## amorphous Bi2O3-Ta2O5-ZrO2 (31.5 mol% Bi2O3 and 29.8 mol% Ta2O5, balance ZrO2)
r²SCAN+rVV10 results
remark: a learned potential made the glass
mean Z*_Bi: 4.37 e
mean Z*_O: -2.62 e
mean Z*_Ta: 5.93 e
mean Z*_Zr: 5.35 e